First-principles data

Within r²SCAN, LuCl3 (P63/m) (remark: doubtful: the cell is unstable against strain in DFT) is found to have a Voigt–Reuss–Hill shear modulus of 9.45 GPa, an E<sub>VRH</sub> of 24.00 GPa, an elastic stiffness constant C<sub>11</sub> of 13.15 GPa, an elastic stiffness constant C<sub>12</sub> of 8.18 GPa, an elastic stiffness constant C<sub>13</sub> of 20.46 GPa and an elastic stiffness constant C<sub>33</sub> of 104.6 GPa.
ordered Mg<sub>0.6</sub>Zn<sub>0.4</sub>Se<sub>0.4</sub>Te<sub>0.6</sub> (Imm2, no. 44) was studied in PET-OMat-S (machine-learned potential), where its Voigt–Reuss–Hill shear modulus equals 16.34 GPa, its E<sub>VRH</sub> equals 43.25 GPa, its Poisson's ratio (Hill) equals 0.323, its longitudinal sound velocity v<sub>l</sub> (polycrystalline) equals 3.877 km/s, its transverse acoustic velocity v<sub>T</sub> in polycrystalline form equals 1.981 km/s and its Debye temperature derived from elastic moduli equals 213.4 K.
PdZnO2 (R-3m) was studied in PET-OMat-S (machine-learned potential), where its Voigt–Reuss–Hill shear modulus equals 50.54 GPa, its E<sub>VRH</sub> equals 134.6 GPa, its elastic stiffness constant C<sub>11</sub> equals 153.8 GPa, its elastic stiffness constant C<sub>12</sub> equals 85.17 GPa, its elastic stiffness constant C<sub>13</sub> equals 97.52 GPa and its elastic stiffness constant C<sub>33</sub> equals 469.6 GPa.
Within MACE-MPA-0 (machine-learned potential), CsIBr (C2/m) (C2/m order with 100% unlike pairs) is found to have a Voigt–Reuss–Hill shear modulus of 2.90 GPa, an E<sub>VRH</sub> of 7.61 GPa, an ω<sub>max</sub>(Γ) of the simulation cell of 196.4 cm^-1, a total energy minus that of the Cm configuration in which 100% of pairs are unlike of -10.22 meV per atom, a Poisson's ratio (Hill) of 0.311 and a longitudinal sound velocity v<sub>l</sub> (polycrystalline) of 1.756 km/s.
CoTi<sub>2</sub>Sb (P2<sub>1</sub>/m, no. 11) (lattice fixed to that of Zr<sub>2</sub>CoSb) was studied in PET-OMat-S (machine-learned potential), where its Voigt–Reuss–Hill shear modulus equals 30.34 GPa, its E<sub>VRH</sub> equals 75.48 GPa, its Poisson's ratio (Hill) equals 0.244, its longitudinal sound velocity v<sub>l</sub> (polycrystalline) equals 3.941 km/s, its transverse acoustic velocity v<sub>T</sub> in polycrystalline form equals 2.294 km/s and its Debye temperature derived from elastic moduli equals 279.6 K.
BiGaCd<sub>2</sub>O<sub>6</sub> (R3, no. 146) was studied in r²SCAN, where its Voigt–Reuss–Hill shear modulus equals 65.58 GPa, its E<sub>VRH</sub> equals 172.3 GPa, its elastic stiffness constant C<sub>11</sub> equals 284.9 GPa, its elastic stiffness constant C<sub>12</sub> equals 141.2 GPa and its elastic stiffness constant C<sub>13</sub> equals 98.04 GPa.
Within r²SCAN, MgNiC2 (P4/nmm) is found to have a Voigt–Reuss–Hill shear modulus of 72.15 GPa, an E<sub>VRH</sub> of 186.9 GPa, an elastic stiffness constant C<sub>11</sub> of 248.3 GPa, an elastic stiffness constant C<sub>12</sub> of 100.2 GPa, an elastic stiffness constant C<sub>13</sub> of 98.38 GPa and an elastic stiffness constant C<sub>33</sub> of 282.2 GPa.
SnCo<sub>3</sub>Fe<sub>2</sub> (P-3m1, no. 164) was studied in MACE-MPA-0 (machine-learned potential), where its Voigt–Reuss–Hill shear modulus equals 78.89 GPa, its E<sub>VRH</sub> equals 208.1 GPa, its elastic stiffness constant C<sub>11</sub> equals 330.2 GPa, its elastic stiffness constant C<sub>12</sub> equals 136.0 GPa, its elastic stiffness constant C<sub>13</sub> equals 115.3 GPa and its elastic stiffness constant C<sub>33</sub> equals 330.8 GPa.
Within GGA-PBEsol, NaK3ZrSe2S2 (Cmm2) is found to have a Voigt–Reuss–Hill shear modulus of 3.08 GPa, an E<sub>VRH</sub> of 8.17 GPa, a median of the energy distribution of optical transitions of 5.597 eV, a Poisson's ratio (Hill) of 0.327 and a longitudinal sound velocity v<sub>l</sub> (polycrystalline) of 2.699 km/s.
TaW2Mo8 (C2/m) was studied in EAM (force field), where its Voigt–Reuss–Hill shear modulus equals 123.8 GPa, its E<sub>VRH</sub> equals 323.5 GPa, its Poisson's ratio (Hill) equals 0.307, its longitudinal sound velocity v<sub>l</sub> (polycrystalline) equals 5.963 km/s, its transverse acoustic velocity v<sub>T</sub> in polycrystalline form equals 3.146 km/s and its Debye temperature derived from elastic moduli equals 416.5 K.
Within HSE06, CrCdSi<sub>4</sub>O<sub>10</sub> (P4/ncc, no. 130) is found to have a Voigt–Reuss–Hill shear modulus of 38.16 GPa, an E<sub>VRH</sub> of 103.0 GPa, an elastic stiffness constant C<sub>11</sub> of 221.4 GPa, an elastic stiffness constant C<sub>12</sub> of 99.34 GPa, an elastic stiffness constant C<sub>13</sub> of 69.72 GPa and an elastic stiffness constant C<sub>33</sub> of 139.8 GPa.
Within SevenNet-l3i5 (machine-learned potential), BiScSe<sub>3</sub> (P-1, no. 2) is found to have a Voigt–Reuss–Hill shear modulus of 12.72 GPa, an E<sub>VRH</sub> of 32.67 GPa, a Poisson's ratio (Hill) of 0.284, a longitudinal sound velocity v<sub>l</sub> (polycrystalline) of 2.742 km/s, a transverse acoustic velocity v<sub>T</sub> in polycrystalline form of 1.505 km/s and a Debye temperature derived from elastic moduli of 162.5 K.